DD-r²SCAN run on InP, phosphorus self-interstitial, net magnetization 0 μB (q = +1), 1 μB (q = 0) (remark: a lower electronic state was found; one vibration describes it poorly; from an extrapolated curve; such values missed their lab check) finished: HR factor, q = 0, starting at the q = +1 geometry = 78
r²SCAN+rVV10 run on amorphous InGaZnO4 surface with 6.9 OH groups per nm², gain peak (mostly the O-H stretch of weakly hydrogen-bonded OH bonded to Ga) in the infrared difference spectrum (after less before, reacting groups only, field normal to the surface, 20 cm-1 line width) of the step O-HfCl3* + H2O → O-HfCl2(OH)* + HCl (earlier: HfCl4 binds at O-H and loses Cl as HCl), lateral cell size 1.2 nm² (remark: not checked against measurements; one small patch, and a learned potential made the glass; other bonds also changed, which the equation doesn't show; the product may have lower forms) finished: integrated absorption intensity A gained per cell, as for one IR line of equal height = 22 km/mol